{"compound": "Mg2Ag2In", "space_group": "P4/mbm", "system": "(100) surface, 3.8 Å film", "method": "r2SCAN+SOC", "remark": "doubtful", "D(E) averaged from about 0.2 eV below to about 0.2 eV above EF [states/eV per atom]": 0.449}
{"compound": "Ti4NbRu5(110) surface", "space_group": "No. 123", "system": "6.5 Å thick film", "method": "HSE", "D(E) averaged from about 0.2 eV below to about 0.2 eV above EF [states/eV per atom]": 0.507}
{"compound": "CuClI", "space_group": "No. 2", "method": "MVS", "D(E) averaged from about 0.2 eV below to about 0.2 eV above EF [states/eV per atom]": 0.569}
{"compound": "SnAsTe3", "space_group": "No. 160", "system": "isolated sheet, 3 layers thick", "method": "r2SCAN+rVV10+SOC", "D(E) averaged from about 0.2 eV below to about 0.2 eV above EF [states/eV per atom]": 0.453}
{"compound": "BaPdNiZn(11-20) surface", "space_group": "No. 160", "system": "6.5 Å thick film", "method": "GGA-PBEsol", "D(E) averaged from about 0.2 eV below to about 0.2 eV above EF [states/eV per atom]": 0.649}
{"compound": "Hf5Ru4In", "space_group": "No. 123", "method": "MS-PBEl", "D(E) averaged from about 0.2 eV below to about 0.2 eV above EF [states/eV per atom]": 0.389}
{"compound": "MnCo8", "space_group": "No. 139", "method": "GGA-PBEsol", "D(E) averaged from about 0.2 eV below to about 0.2 eV above EF [states/eV per atom]": 1.224, "spin polarisation of the electronic states near the Fermi level [%]": -38.48, "Voigt–Reuss–Hill shear modulus [GPa]": 98.30, "isotropic Young's modulus in the Voigt–Reuss–Hill (VRH) scheme [GPa]": 251.9, "elastic tensor component C11 [GPa]": 351.1, "elastic tensor component C12 [GPa]": 71.60}
{"compound": "CaBi", "space_group": "P4/mmm", "method": "r2SCAN+D3(BJ)", "D(E) averaged from about 0.2 eV below to about 0.2 eV above EF [states/eV per atom]": 0.335, "Fermi-surface average of vF [10⁵ m/s]": 11.61}
{"compound": "Ni2CuAl4(11-20) surface", "space_group": "No. 166", "system": "4.1 Å thick film", "method": "optB88-vdW", "D(E) averaged from about 0.2 eV below to about 0.2 eV above EF [states/eV per atom]": 0.554}
{"compound": "W3Al8(100) surface", "space_group": "No. 12", "system": "4.5 Å thick film", "method": "HSE", "D(E) averaged from about 0.2 eV below to about 0.2 eV above EF [states/eV per atom]": 0.387}
{"compound": "Co2Ni8Zn", "space_group": "C2/m", "system": "(100) surface, 12.2 Å film", "method": "HISS", "remark": "doubtful: the cells may be in different spin or electronic states, so their differences needn't come from the stated change", "D(E) averaged from about 0.2 eV below to about 0.2 eV above EF [states/eV per atom]": 0.190, "spin polarisation of the electronic states near the Fermi level [%]": 22.00, "largest atomic spin magnetic moment [μ_B]": 2.393}
{"compound": "NiCu2(0001) surface", "space_group": "No. 164", "system": "18.4 Å thick film", "method": "GGA-PBEsol", "D(E) averaged from about 0.2 eV below to about 0.2 eV above EF [states/eV per atom]": 0.609}
{"compound": "TiCoGeSi", "space_group": "Pmn21", "method": "WC", "D(E) averaged from about 0.2 eV below to about 0.2 eV above EF [states/eV per atom]": 0.550}
{"compound": "BaLaPd2Sb2", "space_group": "No. 164", "method": "MS-PBEl", "D(E) averaged from about 0.2 eV below to about 0.2 eV above EF [states/eV per atom]": 0.347}
{"compound": "PdZn8", "space_group": "No. 139", "method": "BEEF-vdW", "D(E) averaged from about 0.2 eV below to about 0.2 eV above EF [states/eV per atom]": 0.256}
{"compound": "HfN (hafnium nitride)", "space_group": "No. 194", "system": "(10-10)-oriented surface, 5.4 Å thick film", "method": "GGA-PBEsol", "D(E) averaged from about 0.2 eV below to about 0.2 eV above EF [states/eV per atom]": 0.494}
{"compound": "La2ZnIn", "space_group": "P4/mmm", "method": "HSE", "D(E) averaged from about 0.2 eV below to about 0.2 eV above EF [states/eV per atom]": 0.626, "Fermi-surface average of vF [10⁵ m/s]": 3.575}
{"compound": "Y3AsS2(11-20) surface", "space_group": "No. 164", "system": "5.9 Å thick film", "method": "GGA-PBEsol", "D(E) averaged from about 0.2 eV below to about 0.2 eV above EF [states/eV per atom]": 0.329}
{"compound": "ZrCu2In", "space_group": "Fm-3m", "system": "(110) surface, 6.7 Å film", "method": "HSE", "D(E) averaged from about 0.2 eV below to about 0.2 eV above EF [states/eV per atom]": 0.471}
{"compound": "MoNi5", "space_group": "P-62m", "system": "(10-10) surface, 3.8 Å film", "method": "HSE", "D(E) averaged from about 0.2 eV below to about 0.2 eV above EF [states/eV per atom]": 0.597}
{"compound": "kotulskite (palladium monotelluride)", "system": "(11-20)-oriented surface, 8.3 Å thick film", "method": "r²SCAN", "D(E) averaged from about 0.2 eV below to about 0.2 eV above EF [states/eV per atom]": 0.502}
{"compound": "Ru2RhAl3(110) surface", "space_group": "No. 123", "system": "6.3 Å thick film", "method": "HSE", "D(E) averaged from about 0.2 eV below to about 0.2 eV above EF [states/eV per atom]": 0.326}
{"compound": "BaTeSe", "space_group": "Imm2", "system": "(100) surface, 8.7 Å film", "method": "MS-B86bl", "D(E) averaged from about 0.2 eV below to about 0.2 eV above EF [states/eV per atom]": 0.212}
{"compound": "CeZn2Al2(100) surface", "space_group": "No. 139", "system": "4.2 Å thick film", "method": "r²SCAN", "D(E) averaged from about 0.2 eV below to about 0.2 eV above EF [states/eV per atom]": 0.600, "spin polarisation of the electronic states near the Fermi level [%]": -15.73, "largest atomic spin magnetic moment [μ_B]": 1.076}
{"compound": "ordered Hf0.5Ti0.5Se1.5Te0.5", "space_group": "No. 6", "system": "isolated sheet, 1 ML", "method": "DFT-LDA", "D(E) averaged from about 0.2 eV below to about 0.2 eV above EF [states/eV per atom]": 0.270}
{"compound": "K4PdAs2(11-20) surface", "space_group": "No. 166", "system": "8.3 Å thick film", "method": "r²SCAN", "D(E) averaged from about 0.2 eV below to about 0.2 eV above EF [states/eV per atom]": 0.866}
{"compound": "PtAs", "space_group": "P63/mmc", "method": "EV93", "D(E) averaged from about 0.2 eV below to about 0.2 eV above EF [states/eV per atom]": 0.495, "Fermi-surface average of vF [10⁵ m/s]": 6.430}
{"compound": "V2CGe MAX phase(11-20) surface", "system": "7.4 Å thick film", "method": "GGA-PBEsol", "D(E) averaged from about 0.2 eV below to about 0.2 eV above EF [states/eV per atom]": 0.852}
{"compound": "VTeSe4", "space_group": "No. 12", "system": "isolated sheet, 1 ML", "method": "rVV10", "D(E) averaged from about 0.2 eV below to about 0.2 eV above EF [states/eV per atom]": 0.349, "spin polarisation of the electronic states near the Fermi level [%]": 74.82, "largest atomic spin magnetic moment [μ_B]": 1.296}
{"compound": "Zr5Ru4Ni(110) surface", "space_group": "No. 123", "system": "9.1 Å thick film", "method": "DFT-LDA", "D(E) averaged from about 0.2 eV below to about 0.2 eV above EF [states/eV per atom]": 0.802}
{"compound": "NaReF6", "space_group": "Fm-3m", "system": "(001) surface, 12.6 Å film", "method": "DFT-LDA", "D(E) averaged from about 0.2 eV below to about 0.2 eV above EF [states/eV per atom]": 1.178, "spin polarisation of the electronic states near the Fermi level [%]": 46.65, "largest atomic spin magnetic moment [μ_B]": 1.421}
{"compound": "Ag2RhBr6", "space_group": "No. 162", "method": "HSE06+D3(BJ)", "D(E) averaged from about 0.2 eV below to about 0.2 eV above EF [states/eV per atom]": 0.880}